DFT results

clean ruthenium (0001) surface, reaction [C2H5O]* + Hf(NMe2)4 → NMe2* + [C2H5O]Hf(NMe2)3 (Hf(NMe2)4 = tetrakis(dimethylamido)hafnium) at a full inhibitor layer of ethanol (bound by EtOH → C2H5O* + ½ H2; 5.7 per nm²), 1.57 nm² cell, gas at 10 Pa by transition-state theory on r2SCAN+rVV10 (remark: not checked against measurements; from a constrained structure, not a true saddle; the top may be a constrained point on the way into the layer; with estimated vibrations) -> log10 A (s⁻¹), reaction from the adsorbed state, 250 °C 9.0, log10 of the forward rate constant from the adsorbed state (s⁻¹) at 250 °C -7.7